DFT results

* lithium fluoride (LiF): HSE06 theoretical minimum direct energy gap 11.67 eV [lab value: band gap 13.7 eV (single crystal, optical absorption)]
* TbAlGeTe (P3m1, trigonal), temperature: 300, doping: 20: PBEsol (remark: 4f levels left out) n-type conductivity mass at 300 K and a doping level of 10²⁰ cm⁻³ 0.38 mₑ, Fermi surface complexity factor at 300 K for an electron concentration of 10²⁰ cm⁻³ 4.2, hole conductivity effective mass m*_c (p = 10²⁰ cm⁻³, T = 300 K) 0.30 mₑ, Fermi surface complexity factor at 300 K for a hole concentration of 10²⁰ cm⁻³ 1.5, two-signed S(300 K) 0 μV/K
* LaPdGe (Imm2, orthorhombic): a learned potential, quasi-harmonic to first order, on a structure that the potential relaxed and DFT didn't average linear thermal expansion coefficient at 300 K (machine-learning potential) 12.6 10⁻⁶/K, Grüneisen γ (300 K, ML potential) 1.85, thermal pressure coefficient at 300 K from a machine-learning potential 3.48 MPa/K, lattice thermal expansion coefficient (1/a)(da/dT) at 300 K with an ML potential 7.9 10⁻⁶/K, linear thermal expansivity parallel to b at T = 300 K (machine-learned force field) 18.6 10⁻⁶/K, thermal expansion coefficient along the c axis at 300 K from a machine-learned potential 11.3 10⁻⁶/K
* Rb2NaP (Cmcm, orthorhombic): HSE06 cell volume per atom 36.1 Å^3/atom
* hydrogen chloride (HCl) (P-6c2, hexagonal): r2SCAN+D4 heat of formation -0.60 eV/atom
* TaNbB4 (P6/mmm, hexagonal): anisotropic Eliashberg theory in PBEsol critical temperature within the anisotropic Migdal–Eliashberg formalism 9.8 K
* Na4CaBi2 (R-3m): r2SCAN+rVV10 density 4.41 g/cc, energy relative to competing phases 33 meV per atom, E_coh per atom 2.30 eV/atom
* CaMn2Bi2 (P21/m, monoclinic): r2SCAN cell volume per atom 26.5 Å^3/atom
* CaAgSb (Pnma, orthorhombic): HSE06 heat of formation -0.80 eV/atom
* BaPO3 (P321, trigonal), window: 120 400: r2SCAN maximum phonon frequency ω_max at the Gamma point (no NAC) 1113 1/cm
* HfRe (Pm-3m, cubic), wavelength: 800, thickness: 10: PBEsol, from the optical spectrum free-carrier plasma frequency ω_p 7.79 eV
* CsLuSn2O6 (P63/mcm, hexagonal): r2SCAN density 5.39 g/cc, energy relative to competing phases 74 meV per atom, E_coh per atom 5.13 eV/atom
* LiMg2Ga3 (Cmmm): r2SCAN density 4.23 g/cc, energy relative to competing phases 43 meV per atom, E_coh per atom 2.45 eV/atom, total DOS at the Fermi energy 0.29 per eV per atom
* AlPBr4Cl4 (P-4m2): r2SCAN+D4 energy relative to competing phases 32 meV per atom
* sodium tantalate (NaTaO3) (Fd-3m, cubic): r2SCAN theoretical minimum direct energy gap 3.59 eV [lab value: NaTaO3 (perovskite, Pnma): band gap 4.0 eV (approximate)]
* Bi2ScGaO6 (R3): HSE06 cell volume per atom 13.0 Å^3/atom
* Ca7ZnTi8O24 (R3, rhombohedral): r2SCAN heat of formation -3.32 eV/atom
* Ra2BaI3F3 (P4/nmm, tetragonal): r2SCAN ε_∞ 3.42, minimum optical vibrational frequency 21 1/cm, highest vibrational frequency 292 1/cm
* CaZrF6 (Cmme): r2SCAN heat of formation -4.13 eV/atom
* C15 CaNi2 (Fd-3m, cubic): r2SCAN cell volume per atom 15.0 Å^3/atom
* CaCu3Zn2 (P6/mmm): r2SCAN total solar absorptance of a smooth, flat surface 22 %, localized surface plasmon resonance quality factor −ε_1/ε_2 at 800 nm 2.51, R at 800 nm 86 %, visible light transmission (VLT) at 10 nm film thickness 49 %, reflectivity difference ΔR between polarisations at λ = 800 nm 12 points, ratio of the second-largest to the largest principal plasma energy 0.68
* In2Te2S (Imm2): r2SCAN electron DOS mass 0.179 mₑ, m*_e along the lightest axis 0.168 mₑ, m*_e along the heaviest axis 0.222 mₑ, CB to CB+1 separation ΔE at the CBM k-point 1.54 eV, DOS effective mass m_d* for holes 2.172 mₑ, hole effective mass in the lightest direction 0.69 mₑ
* ThPo (Pm-3m): linear response in PBEsol electron-phonon coupling constant λ 0.11
* Pb2I3Br (Pmn21, orthorhombic): r2SCAN+rVV10 total magnetic moment per atom 0.00 Bohr magnetons per atom